First-principles data

formula  space group  functional  colour CIELAB (L*)  colour CIELAB (a*)  colour CIELAB (b*)  colour CIELAB (C*)
SrRhGa11  C2/m  r2SCAN  88  1  0.00  1